Compound & Case & Theory & Metastable (0/-) acceptor level above the valence band [eV] & Metastable (-/2-) double acceptor level above the valence band [eV] \\
\hline
baddeleyite-type HfO$_2$ & interstitial oxygen & PBE0 & 3.26 & 2.47 \\